hexagonal GaN, complex of a silicon-for-gallium substitution and a nitrogen interstitial, charge +1, spin 1/2, about Cs symmetry, nucleus: Ga with 4 N at 1.93 to 1.95 Å, 4.55 Å from the atom with the most spin, mean of 2 alike
functional: HSE06
remark: the isotropic part lacks core polarization
gallium-69 contact hyperfine constant: 6.50 MHz
Ga-69 dipolar hyperfine constant A_dip (A∥ = A_iso + 2A_dip): 1.44 MHz

monoclinic Ga₂O₃, complex of a beryllium-for-gallium substitution and an oxygen-site vacancy, charge 0, spin 1/2, on the Ga site with 4 O at a mean 1.84 Å and the O site with 3 Ga at a mean 1.91 Å, about Cs symmetry, nucleus: Ga with 4 O at 1.83 to 1.86 Å, 3.31 Å from the atom with the most spin, mean of 2 alike
functional: r2SCAN on HSE06 geometries
remark: this charge is never the stable one; the isotropic part lacks core polarization; in a test radical the isotropic part was over 25% off the all-electron value
gallium-69 contact hyperfine constant: 89.4 MHz
Ga-69 dipolar hyperfine constant A_dip (A∥ = A_iso + 2A_dip): 1.66 MHz

zinc-blende GaAs, complex of a silicon-for-gallium substitution and a gallium-site vacancy, charge -1, spin 1/2, about C1 symmetry, nucleus: Ga with 4 As at 2.46 to 2.49 Å, 5.87 Å from the atom with the most spin
functional: DD-PBE0 on HSE06 geometries
remark: the isotropic part lacks core polarization
gallium-69 contact hyperfine constant: 38.9 MHz
Ga-69 dipolar hyperfine constant A_dip (A∥ = A_iso + 2A_dip): 8.36 MHz

zinc-blende GaP (space group F4̄3m), tin-for-phosphorus substitution, charge 0, spin 1/2, about C1 symmetry, nucleus: Ga with 3 P at 2.33 to 2.34 Å and 1 Sn at 2.66 Å, 2.66 Å from the atom with the most spin
functional: PBEsol on HSE06 geometries
remark: the isotropic part lacks core polarization
gallium-69 contact hyperfine constant: 94.8 MHz
Ga-69 dipolar hyperfine constant A_dip (A∥ = A_iso + 2A_dip): 43.5 MHz

theta-Al₂O₃, complex of a gallium-for-aluminum substitution and an aluminum-site vacancy, charge -2, spin 1/2, on the Al site with 4 O at a mean 1.77 Å and the Al site with 4 O at a mean 1.77 Å, about C1 symmetry, nucleus: Ga with 4 O at 1.82 to 1.88 Å, part of the defect, 6.04 Å from the atom with the most spin
functional: PBEsol on HSE06 geometries
remark: the isotropic part lacks core polarization
gallium-69 contact hyperfine constant: -1.03 MHz
Ga-69 dipolar hyperfine constant A_dip (A∥ = A_iso + 2A_dip): 0.09 MHz